Computed values

Crystal	Space group	System	Theory	Computed VBM–CBM gap [eV]	experiment
Ni3Si	Pm-3m	+3.6% shear strain between [110] and [001]	DFT-HSE06	0.00	unstrained Ni3Si (Pm-3m): band gap 0 eV (metallic, no gap)
Sr3Ag2Zn2As4	P-3m1	-	M06-SX	0.00	-
PtMoSe3Te	Cm	-	HSE06+D3(BJ)	0.00	-
ZrTaBSn	P3m1	on the lattice of ZrTaCSn	OFR2	0.00	-
NpSb	P4/mmm	-	rVV10	0.00	-
TaNb10	C2/m	-	AM05	0.00	-
AgK5O2Se	P4/mmm	-	DFT-HSE06	2.77	-
CF4	C2/c	under an applied pressure of 8 GPa	HISS	14.61	-
Al4Ir2Mn	R-3m	-	DFT-HSE06	0.00	-
NbTaPtTe6	Cm	biaxial ε∥ = +3%, (001) plane	DFT-HSE06	0.00	-
NaIBr6	P-1	-	DFT-r2SCAN	1.60	-
Cs2K4I5Br	Amm2	+5.4% shear strain between [001] and [010]	HISS+SOC	4.82	-